{"compound": "Hf2S2SeTe", "space_group": "P3m1", "method": "r2SCAN+D3(BJ)", "length of lattice vector a [angstrom]": 3.731, "unit-cell edge length c [angstrom]": 12.45, "ρ_calc [g/cm3]": 6.944, "mean distance to the closest neighbouring atom [angstrom]": 2.639}
{"compound": "monoclinic Li2InAlSe2S2", "space_group": "C2", "method": "DFT (r2SCAN)", "me* [m_0]": 0.34}
{"compound": "triclinic Hg4C4PN7", "space_group": "P1", "method": "hybrid DFT (HSE06)", "remark": "doubtful: it includes the strain energy of another functional's geometry", "formation energy referenced to the P21/c phases of HgCN2 and HgCP2 [meV atom⁻¹]": -48.83}
{"compound": "Ti2NiPdGa2", "space_group": "P-6m2", "system": "at 12 GPa", "method": "hybrid DFT (HSE06)", "N(E) within ~0.2 eV of EF [states/eV per atom]": 0.439}
{"compound": "cubic Y6Al2C", "space_group": "Fm-3m", "system": "in the unit cell of Y6Al2O", "method": "LAK", "N(E) within ~0.2 eV of EF [states/eV per atom]": 0.689}
{"compound": "monoclinic MgZn2O3", "space_group": "Cc", "method": "DFT (r2SCAN)", "direction-averaged optical dielectric constant": 3.695, "orientationally averaged refractive index in the long-wavelength limit": 1.922}
{"compound": "tetragonal Na2AgPO4", "space_group": "I-42m", "method": "PBEsol+D3(BJ)", "me* [m_0]": 0.46}
{"compound": "monoclinic Rb2KTlCl4", "space_group": "P2/m", "method": "HLE16", "me* [m_0]": 0.97}
{"compound": "TiPd3Si8", "space_group": "Pm-3m", "method": "AM05", "average volume per atom [A^3/atom]": 16.1}
{"compound": "monoclinic ZrNbSi2", "space_group": "P21/m", "method": "MS-PBEl", "average volume per atom [A^3/atom]": 16.4}
{"compound": "Mg2Y2LuIn", "space_group": "P-3m1", "system": "+0.75% biaxial strain in the (0001) plane", "method": "DFT-PBEsol", "average volume per atom [A^3/atom]": 25.7}
{"compound": "tetragonal BaSrCa2P2O", "space_group": "I4mm", "method": "MS2", "calculated Eg^dir [eV]": 1.091}